First-principles data

| Crystal | Symmetry | Theory | Result |
|---|---|---|---|
| CaAg$_{2}$TlCl$_{8}$ | P2/m | r²SCAN+rVV10 | field gradient Vzz (Tl) 13.7 ×10²¹ V/m²; field gradient's asymmetry (Tl) 0.16; field gradient Vzz (Ag) -3.13 ×10²¹ V/m²; field gradient's asymmetry (Ag) 0.83; field gradient Vzz (Ca) -0.70 ×10²¹ V/m²; field gradient's asymmetry (Ca) 0.96 |
| ZnMn$_{2}$CrN | P4/mmm | r2SCAN meta-GGA | field gradient Vzz (N) -2.38 ×10²¹ V/m²; field gradient's asymmetry (N) 0.00; quadrupole coupling size (N) 1.18 MHz; highest NQR line (N) 0.881 MHz |
| Co$_{2}$BiAgF$_{8}$ | Cmmm | r²SCAN+U | field gradient Vzz (Ag) 7.42 ×10²¹ V/m²; field gradient's asymmetry (Ag) 0.70; field gradient Vzz (Bi) -9.44 ×10²¹ V/m²; field gradient's asymmetry (Bi) 0.81; quadrupole coupling size (Bi) 96.3 MHz; highest NQR line (Bi) 15.2 MHz |
| Ti$_{3}$CTe$_{3}$ | P2$_{1}$/m | r²SCAN+rVV10 | field gradient Vzz (C) -0.74 ×10²¹ V/m²; field gradient's asymmetry (C) 0.30 |